Q: What does r2SCAN+rVV10 give for a self-localized electron in AsSe2 (C2, No. 5)?
A: The trapping energy E_trap is 0.11 eV, the depth of the level below the bottom of the conduction band is 0.78 eV and the distortion energy E_dist is 0.67 eV.

Q: What does DFT-r2SCAN give for a self-trapped hole in Ru2Si3 (Pbcn) (remark: no self-trapped carrier was found)?
A: The trapping energy E_trap is 0.00 eV.

Q: What does DFT-r2SCAN give for a self-localized electron in CuIn2PS2 (I-4m2, No. 119) (remark: no self-trapped carrier was found)?
A: The trapping energy E_trap is 0.00 eV.

Task: estimate the r2SCAN+rVV10 result for a self-trapped hole in L-SbOF (Pnma).
Answer: trapping energy E_trap 0.21 eV, level position above the VBM 1.28 eV, distortion energy E_dist 1.07 eV and migration barrier 0.15 eV